Q: What does r2SCAN give for the francium potassium bromide Fr₂KBr₃ (P3̄m1, no. 164)?
A: The static dielectric constant is 5.4.

Q: What does PBEsol give for BeZnTeS (Pm, no. 6) (remark: doubtful)?
A: The static dielectric constant is 9.8.

Q: What does PBEsol give for CsKRb₂Mg₄P₄ (I4mm, no. 107) (+1% (100) biaxial strain)?
A: The static dielectric constant is 11.7.

Task: estimate the PBEsol result for HfSeH2 (I4mm).
Answer: static dielectric constant 11.9

Task: estimate the PBEsol result for intermetallic LiTiPdGa (F4̄3m, no. 216).
Answer: static dielectric constant 30.7

Q: What does PBEsol give for the lead lanthanum tin oxide PbLa₂SnO₆ (R3, no. 146)?
A: The static dielectric constant is 22.3.

Task: estimate the r2SCAN result for orthorhombic perovskite LaYO₃.
Answer: static dielectric constant 39.5
Measurements on LaYO3 (Pnma) find a static permittivity of 29 (film, La2O3 and Y2O3 combined 1:1).

Task: estimate the PBEsol result for the magnesium zinc cadmium sulfide Mg₂ZnCd₂S₅ (Imm2, no. 44).
Answer: static dielectric constant 8.3

Task: estimate the PBEsol result for BeZnCd4Se6 (Cm) (remark: doubtful).
Answer: static dielectric constant 10.5

Q: What does r²SCAN+D3(BJ)-ATM give for Cs2Li2PtO4 (C2/m) (remark: doubtful)?
A: The static dielectric constant is 12.6.

Task: estimate the PBEsol result for the sodium magnesium aluminum sulfide NaMg₂AlS₄ (I4̄2m, no. 121) (+1.2% (100) biaxial strain).
Answer: static dielectric constant 6.9

Q: What does r2SCAN give for MgAl2SnO6 (R3) (+0.5% biaxial strain in the (0001) plane)?
A: The static dielectric constant is 10.8.